| Compound | Space group | Theory | G_Hill [GPa] | VRH Young's modulus [GPa] | c11 [GPa] | c12 [GPa] | c13 [GPa] | c33 [GPa] |
|---|---|---|---|---|---|---|---|---|
| Sb2 Sn1 Ti6 | P-62m | PET-OMAD-S (machine-learned potential) | 34.76 | 94.59 | 170.3 | 92.66 | 102.4 | 111.8 |